Calculated properties

Compound  Symmetry  System  Functional  Result
CsRbBi<sub>2</sub>S<sub>4</sub>  C2, #5  shear strain of +2.4% between the [100] and [010] directions  r²SCAN  energy relative to the unstrained cell 0.453 meV/atom; shear stress 0.167 GPa
CdSn<sub>2</sub>I<sub>6</sub>  C2/m, #12  [100] axis strained uniaxially by -1%  r2SCAN+rVV10  longest distance from Cd to its first shell of neighbours 3.036 Å; mean transverse strain 0.331 %
Ba<sub>2</sub>CuAu  R3m, #160  -  r²SCAN  energy of formation -0.4 eV per atom
In<sub>4</sub>AlP<sub>4</sub>Bi  Imm2, #44  -  PET-OMat-S (machine-learned potential)  lowest optical phonon at the zone centre (negative if imaginary) 30.05 cm⁻¹
TaPt<sub>8</sub>  I4/mmm, #139  [100] axis strained uniaxially by -0.8%  EAM (force field)  energy relative to the unstrained cell 0.444 meV/atom; uniaxial stress, positive in tension -1.174 GPa
CsK<sub>2</sub>TlCl<sub>4</sub>  P2/m, #10  -  HISS  mean electron mass 0.69 electron masses
Ga<sub>2</sub>Al<sub>2</sub>P<sub>3</sub>Sb  R3m, #160  using the Ga<sub>2</sub>Al<sub>2</sub>P<sub>3</sub>As cell parameters  HSE  calculated smallest direct gap 0.782 eV
MgCd<sub>2</sub>Zn<sub>3</sub>Se<sub>6</sub>  Cm, #8  -  r²SCAN  volume 25 Å³ per atom